HSE06 predicts that CuRuAl2 (space group P4/mmm, #123) (2/2 superlattice) has a density of states N(E) averaged over approximately E_F ± 0.4 eV of 0.212 states/eV per atom.
LDA predicts that NbFe2Pt (space group P4/mmm) has a density of states N(E) averaged over approximately E_F ± 0.4 eV of 0.965 states/eV per atom, a near-E_F spin polarization of -46.44 % and a largest local magnetic moment (spin contribution) of 1.535 Bohr magnetons.